Simulation summary

With DFT (r2SCAN), we obtain for Pd₂Au₃Sn₂ [No. 12] an atomic volume of 18.3 A^3/atom.